DFT results

The initial uptake of tris(acetylacetonato)rhodium with no inhibitor on bare Cu(111) versus amorphous Si₃N₄ with 4.3 NH₂ and 4.3 NH per nm² (at 10 Pa precursor) was studied in transition-state theory on r²SCAN+rVV10 (no better than guessing on published processes) (remark: this method missed its lab check on sticking probabilities; first steps on ideal surfaces, not a film's selectivity; one patch of a glass that a learned potential made; the slab has a lower form; this approach missed its lab check on selectivity; uptake on Cu(111) may be too high; uptake on Si3N4 may be too low), where its lg of the substrate-to-substrate uptake rate ratio, Cu(111) divided by Si₃N₄, T = 150 °C equals 13.6, its lg of the substrate-to-substrate uptake rate ratio, Cu(111) divided by Si₃N₄, T = 250 °C equals 10.6 and its lg of the substrate-to-substrate uptake rate ratio, Cu(111) divided by Si₃N₄, T = 350 °C equals 8.9.